Q: What does r²SCAN give for a Ga atom (with a share of the trapped electrons; neighbours O at 1.84, 1.90 and 2.02 Å; nearest metal Zn at 2.50 Å; 1.49 Å from the defect) at an O vacancy (charge 0; the missing O was bonded to 1 In, 1 Ga and 2 Zn; nearest metals Ga at 1.5 Å, Zn at 1.7 Å, Zn at 2.1 Å, In at 2.4 Å and Zn at 3.4 Å) in amorphous In-Ga-Zn oxide (In:Ga:Zn = 4:2:3) (remark: a learned potential made the glass)?
A: The gain of s electrons in the atom's sphere (relative to the same atom without the defect) is 0.11.

Q: What does r²SCAN give for a Zn atom (with a share of the trapped electrons; neighbours O at 1.99, 2.03 and 2.18 Å; nearest metal In at 2.72 Å; 1.41 Å from the defect) at an O vacancy (charge 0; the missing O was bonded to 2 In and 2 Zn; nearest metals Zn at 1.4 Å, In at 1.8 Å, Zn at 2.3 Å, In at 3.1 Å and Zn at 3.2 Å) in amorphous phase of In-Ga-Zn-O with 1:3:2 cation stoichiometry (remark: a learned potential made the glass)?
A: The gain of s electrons in the atom's sphere (relative to the same atom without the defect) is 0.05.

Task: estimate the r²SCAN result for an In atom (with a share of the trapped electrons; neighbours O at 2.17, 2.18, 2.23, 2.25 and 2.27 Å; nearest metal Ga at 2.70 Å; 4.92 Å from the defect) at an O vacancy holding one H (charge -1; as H on metal; the missing O was bonded to 1 In and 2 Ga; nearest metals Ga at 1.8 Å, In at 2.4 Å, Ga at 2.8 Å, In at 3.4 Å and Ga at 3.5 Å) in amorphous phase of In-Ga-Zn-O with 3:2:1 cation stoichiometry (remark: a learned potential made the glass; it may ionize in a larger cell; metals trap two of the electrons, and in HSE06 such forms are almost never as stable as charge +1).
Answer: gain of s electrons in the atom's sphere (relative to the same atom without the defect) 0.09

Q: What does r²SCAN give for an In atom (with a share of the trapped electrons; neighbours O at 2.05, 2.09, 2.15 and 2.23 Å; nearest metal In at 2.91 Å; 2.16 Å from the defect) at an O vacancy with one H 2.6 Å away (charge -1; as H on metal; the missing O was bonded to 3 In and 1 Ga; the metals nearest to the vacant site are In at 1.7 Å, Ga at 2.2 Å, In at 2.2 Å, Ga at 2.5 Å and Ga at 3.5 Å) in amorphous In-Ga mixed oxide with a molar In-to-Ga ratio of 2:1 (remark: a learned potential made the glass; metals trap two of the electrons, and in HSE06 such forms are almost never as stable as charge +1)?
A: The gain of s electrons in the atom's sphere (relative to the same atom without the defect) is 0.05.